Computed values

BLYP gives ordered MoAs0.5P0.5 [Imm2] (with the lattice vectors of Ta2AsP) a density of electronic states g(E) within roughly 0.2 eV on either side of the Fermi level of 0.841 states/eV per atom and an average band velocity magnitude at E_F of 2.834 10⁵ m/s.
rVV10 gives HfMoS3Te [P3m1] a density of electronic states g(E) within roughly 0.2 eV on either side of the Fermi level of 0.351 states/eV per atom.
DFT (LDA) gives HfZr2S2Se2Te2 [Cm] a density of electronic states g(E) within roughly 0.2 eV on either side of the Fermi level of 0.171 states/eV per atom.
OFR2 predicts that AgSb2 [P-3m1] has a density of electronic states g(E) within roughly 0.2 eV on either side of the Fermi level of 0.427 states/eV per atom.
LDA (VWN) predicts that Mn2FeZn [P4/mmm] has a density of electronic states g(E) within roughly 0.2 eV on either side of the Fermi level of 0.905 states/eV per atom, an average band velocity magnitude at E_F of 2.474 10⁵ m/s, a near-E_F spin polarization of 26.03 % and a maximum local spin moment of 2.063 Bohr magnetons.
TM predicts that L21 ZrPd2In has a density of electronic states g(E) within roughly 0.2 eV on either side of the Fermi level of 0.678 states/eV per atom and an average band velocity magnitude at E_F of 3.837 10⁵ m/s.
DFT-PBEsol gives Hf3AuCu2 [P4/mmm] a density of electronic states g(E) within roughly 0.2 eV on either side of the Fermi level of 1.136 states/eV per atom, a Hill-averaged shear modulus G_H of 25.32 GPa, a Young's modulus (Voigt–Reuss–Hill average) of 71.87 GPa, an elastic stiffness constant C11 of 164.2 GPa, an elastic stiffness constant C12 of 131.6 GPa and an elastic stiffness constant C13 of 145.1 GPa.
SG4 predicts that Ir3In [Pm-3m] (with the lattice vectors of Pt3In) has a density of electronic states g(E) within roughly 0.2 eV on either side of the Fermi level of 1.095 states/eV per atom.
MS-B86bl gives Ti2MoAl5 [Pmmm] a density of electronic states g(E) within roughly 0.2 eV on either side of the Fermi level of 0.581 states/eV per atom.
DFT-r2SCAN gives In2GaAsSb2 [Cm] a density of electronic states g(E) within roughly 0.2 eV on either side of the Fermi level of 0.379 states/eV per atom.
DFT-r2SCAN gives Bi2GeS [I-42d] a density of electronic states g(E) within roughly 0.2 eV on either side of the Fermi level of 0.436 states/eV per atom.
MN15-L gives NbIrAgAl [F-43m] a density of electronic states g(E) within roughly 0.2 eV on either side of the Fermi level of 0.362 states/eV per atom and an average band velocity magnitude at E_F of 1.697 10⁵ m/s.
HSE12 predicts that TiCr2 [Fd-3m] (+1.12% shear strain between [001] and [110]) has a density of electronic states g(E) within roughly 0.2 eV on either side of the Fermi level of 0.286 states/eV per atom, a total energy per atom referenced to zero strain of 0.504 meV/atom and a shear stress component of 1.143 GPa.
DFT (LDA) gives ordered Ga1.5Al0.5PBi [R3m] a density of electronic states g(E) within roughly 0.2 eV on either side of the Fermi level of 0.084 states/eV per atom.
LAK predicts that InGa2Sn [Fm-3m] (remark: doubtful) has a density of electronic states g(E) within roughly 0.2 eV on either side of the Fermi level of 0.384 states/eV per atom.
LDA (VWN) predicts that β1-Cu3Al [Fm-3m] ((111)-plane biaxial strain: +2%) has a density of electronic states g(E) within roughly 0.2 eV on either side of the Fermi level of 0.271 states/eV per atom and an average band velocity magnitude at E_F of 11.71 10⁵ m/s.